Computed values

formula; symmetry; functional; formation energy from the elements [eV per atom]; observed
Fe2(CH4N2S)2(NO)4(S2O3); P-1; r²SCAN+rVV10; -0.42; -
AgAsS; Pnma, no. 62; HSE06 hybrid DFT; -0.13; -
C5H9ON; P21/c, no. 14; r²SCAN+rVV10; -0.27; -
CuZn2GaS4; I-42m; r2SCAN meta-GGA; -0.84; -
RhTi5Sb2; I4/mcm, no. 140; r²SCAN+rVV10; -0.59; -
alpha-MoO3; -; r²SCAN+D4; -2.07; formation enthalpy = -745.2 kJ/mol (molybdite, 298 K)
PbSrO2; P21/m, no. 11; r2SCAN meta-GGA; -2.09; -
Mn2CuO5; C2/c, no. 15; r²SCAN+U; -1.50; -
CaMo2O4; Pnma; r²SCAN+U; -2.39; -
LiGe2VO6; C2/c, no. 15; r²SCAN+U; -2.15; -
ZrCuTlS3; Cmcm, no. 63; r²SCAN+rVV10; -1.19; -
stannite-type SnZnAg2S4; -; r2SCAN meta-GGA; -0.48; -
Ta5W4; I4/mmm; r²SCAN+rVV10; -0.09; -
ordered Ge0.5Si0.5O2; P3121, no. 152; r²SCAN+rVV10; -2.42; -
ZrCd8Hg3Se12; P1, no. 1; r²SCAN+rVV10; -0.59; -
Nb4InAlC2; P-6m2; r2SCAN meta-GGA; -0.56; -